| compound | symmetry | theory | remark | result |
|---|---|---|---|---|
| tetragonal ScCsCl2F2 | #123 | r2SCAN+rVV10 | - | energy offset between the first and second valence bands 0.00 eV |
| tetragonal Cu2Y3B2N3 | #139 | DFT-r2SCAN | - | average volume of yttrium atoms by Bader partitioning 13.0 Å3; average volume of copper atoms by Bader partitioning 12.2 Å3; average volume of boron atoms by Bader partitioning 7.5 Å3; average volume of nitrogen atoms by Bader partitioning 15.1 Å3 |
| tetragonal Ir4NbY2Ge3 | #115 | DFT-r2SCAN | - | CIELAB lightness L* 72; CIELAB red-green coordinate a* 1; CIELAB b* -4; CIELAB chroma 4 |
| trigonal YbAs2O6 | #162 | DFT-r2SCAN | - | average volume per atom 12 Å³/atom |
| monoclinic C6H16Cl2N2O3 | #4 | r2SCAN+rVV10 | - | per-atom electron population of the occupied N(2p) states 3.9; normalized first moment of the occupied N 2p projected density of states about the VBM -6.91 eV; per-atom electron population of the occupied Cl(3p) states 5.7; normalized first moment of the occupied Cl 3p projected density of states about the VBM -0.68 eV |
| monoclinic Zn2CdCl6 | #15 | r2SCAN+rVV10 | - | electron DOS mass mde 0.48 m_e; effective conduction band density of states (300 K) 8.4e+18 cm⁻³; spacing of the two lowest CBs 0.91 eV; hole eff. mass 4.1 m_e; DOS effective mass m*_DOS (holes) 5.9 m_e; effective density of states for holes at room temperature 3.6e+20 cm⁻³ |
| tetragonal Pd7MnAs2Te2 | #139 | DFT-r2SCAN | - | density of states at the Fermi level 0.38 per eV per atom |
| tetragonal CrGeWO6 | #102 | r2SCAN+U | - | me* (∥ ab) 2.6 m_e |
| orthorhombic TiMg5 | #51 | DFT-r2SCAN | metallic, and in good metals electrons carry most of the heat | ratio of bulk modulus to shear modulus 1.76; longitudinal wave speed cL 6.09 km s⁻¹; shear-wave speed cs 3.46 km s⁻¹; vm 3.85 km s⁻¹; characteristic Debye temperature Θ 414 K; glass limit of κ_lat 0.94 W/m·K |
| trigonal DySrRbCl6 | #163 | DFT-HSE06 | 4f levels left out | calculated energy gap 6.9 eV |
| trigonal ordered Cs1.5K0.5TeO4 | #164 | DFT-r2SCAN | - | closest Te–O contact distance 1.81 Å; closest K–O contact distance 2.70 Å; closest Cs–O contact distance 2.85 Å |
| monoclinic Au2IrCa8 | #8 | DFT-r2SCAN | - | bare plasma frequency ωpl 2.38 eV; rms band velocity at the Fermi level 3.80 ×10⁵ m/s; product of electrical resistivity ρ and carrier mean free path λ 35.5 ×10⁻¹⁶ Ω m²; ωp,min 1.84 eV; ωp,max 2.63 eV; figure of merit ρλ along the optimal transport axis 29.9 ×10⁻¹⁶ Ω m² |
| trigonal AlGd2SiI2 | #156 | r2SCAN+rVV10 | - | ΔEf -1.1 eV per atom |
| Y2RhAl3 | P63/mmc | DFT-r2SCAN | - | electric field gradient Vzz at Y 3.10 ×10²¹ V/m²; Y quadrupolar asymmetry parameter ηQ 0.00; electric field gradient Vzz at Rh 3.02 ×10²¹ V/m²; Rh quadrupolar asymmetry parameter ηQ 0.00; electric field gradient Vzz at Al -1.71 ×10²¹ V/m²; Al quadrupolar asymmetry parameter ηQ 0.30 |
| RbNa2MnI6 | P1 | r2SCAN+U+rVV10 | - | magnetic moment per atom 0.4 μ_B/atom |
| orthorhombic Ru3TaZr2 | #65 | DFT-r2SCAN | - | absolute value of the nuclear quadrupole coupling constant of tantalum 227 MHz; highest-frequency Ta NQR line 44.5 MHz |
| CaMg5Pd2 | Immm | DFT-r2SCAN | - | partial DOS of Ca 3d states at EF per eV and Ca atom 0.65; partial DOS of Pd 4d states at EF per eV and Pd atom 0.12 |
| orthorhombic AlAuMg | #62 | DFT-r2SCAN | - | average Bader charge of Mg 1.60 e; average Bader charge of Au -3.16 e; average Bader charge of Al 1.56 e |
| OsOF5 | Pnma | DFT-HSE06 | - | magnitude of the largest Os magnetic moment within atomic spheres 0.40 μ_B; magnitude of the largest O magnetic moment within atomic spheres 0.12 μ_B |
| tetragonal MnTlLiI4 | #82 | r2SCAN+U+rVV10 | - | ΔE_hull 69 meV atom⁻¹; calculated density 4.83 g/cm3; formation energy with SOC -0.859 eV per atom |
| AgS2 | Pa-3 | DFT-r2SCAN | - | NN S–S separation 2.01 Å; closest Ag–S contact distance 2.65 Å |
| Tl2BiW3O12 | R-3m | DFT-r2SCAN | - | partial DOS of Tl 6s states at EF per eV and Tl atom 0.010; partial DOS of Tl 6p states at EF per eV and Tl atom 0.027; partial DOS of Bi 6s states at EF per eV and Bi atom 0.61; partial DOS of Bi 6p states at EF per eV and Bi atom 0.003; partial DOS of W 5d states at EF per eV and W atom 0.075; partial DOS of O 2p states at EF per eV and O atom 0.15 |
| Rb2Ge4O7 | P-3m1 | DFT-r2SCAN | - | rigidity modulus 30.5 GPa; modulus of elasticity in tension 77.3 GPa; Poisson's ratio σ 0.27; calculated density 4.26 g/cm3; modulus of hydrostatic compression 48.4 GPa; universal anisotropic index 1.7 |
| monoclinic TaSnSe2 | #5 | DFT-r2SCAN | - | density of states at the Fermi level 0.35 per eV per atom |